r²SCAN+rVV10 with HSE06 band edges run on rhombohedral Sr3P2O8(01-12) on a cubic ZnS(110) substrate finished: valence offset (film less substrate) = -2.25 eV, conduction offset (film less substrate) = 1.88 eV
r²SCAN+rVV10 with HSE06 band edges run on tetragonal MgAs4(101) on a TiO2(100) [P4_2/mnm] substrate finished: valence offset (film less substrate) = 2.42 eV, conduction offset (film less substrate) = 0.443 eV
r²SCAN+rVV10 with HSE06 band edges run on rhombohedral RbTbS2(10-14) on a cubic SrO(100) substrate (remark: 4f levels left out) finished: valence offset (film less substrate) = 0.990 eV, conduction offset (film less substrate) = -0.659 eV
r²SCAN+rVV10 with HSE06 band edges run on cubic Na2S(111) on a tetragonal BaS3(101) substrate finished: valence offset (film less substrate) = -0.129 eV, conduction offset (film less substrate) = 1.01 eV
r²SCAN+rVV10 with HSE06 band edges run on hexagonal Na3P(0001) on a cubic BaSnO3(110) substrate, lattice match 2 finished: valence offset (film less substrate) = 3.11 eV, conduction offset (film less substrate) = 1.68 eV
r²SCAN+rVV10 with HSE06 band edges run on Fm-3m SrSe(100) on P63/mmc MoSe2(0001) finished: valence offset (film less substrate) = 0.343 eV, conduction offset (film less substrate) = 1.88 eV
r²SCAN+rVV10 with HSE06 band edges run on R-3m SrNiF6(10-10) on R-3m LaCuO2(01-12) finished: valence offset (film less substrate) = -2.71 eV, conduction offset (film less substrate) = -2.69 eV
r²SCAN+rVV10 with HSE06 band edges run on hexagonal K3Sb(0001) on a cubic Ge(111) substrate finished: valence offset (film less substrate) = -0.568 eV, conduction offset (film less substrate) = -0.370 eV
r²SCAN+rVV10 with HSE06 band edges run on Pca21 Bi2MoO6(100) on Pbam Bi2Al4O9(100) finished: valence offset (film less substrate) = -0.489 eV, conduction offset (film less substrate) = -1.30 eV
r²SCAN+rVV10 with HSE06 band edges run on rock-salt NiO(100) on a rhombohedral Cs2O(10-14) substrate finished: valence offset (film less substrate) = -0.392 eV, conduction offset (film less substrate) = 1.97 eV
r²SCAN+rVV10 with HSE06 band edges run on rock-salt NaI(110) on a benitoite-type BaTiSi3O9(0001) substrate finished: valence offset (film less substrate) = 1.70 eV, conduction offset (film less substrate) = 1.10 eV
r²SCAN+rVV10 with HSE06 band edges run on I4/mmm Ba2ZnN2(101) on P42/mnm SnO2(110) finished: valence offset (film less substrate) = 2.96 eV, conduction offset (film less substrate) = 1.29 eV
r²SCAN+rVV10 with HSE06 band edges run on P21/c LaTaO4(100) on Pnma Sb2Se3(100) finished: valence offset (film less substrate) = -2.78 eV, conduction offset (film less substrate) = 0.880 eV
r²SCAN+rVV10 with HSE06 band edges run on hexagonal SrAgP(10-14) on a trigonal Te(10-10) substrate finished: valence offset (film less substrate) = 0.129 eV, conduction offset (film less substrate) = 0.660 eV
r²SCAN+rVV10 with HSE06 band edges run on pyrochlore Ca2Nb2O7(110) on a monoclinic Lu2WO6(001) substrate finished: valence offset (film less substrate) = 1.52 eV, conduction offset (film less substrate) = -0.297 eV
r²SCAN+rVV10 with HSE06 band edges run on trigonal Tm2O2S(0001) on a hexagonal MoTe2(0001) substrate (remark: 4f levels left out) finished: valence offset (film less substrate) = -0.745 eV, conduction offset (film less substrate) = 2.18 eV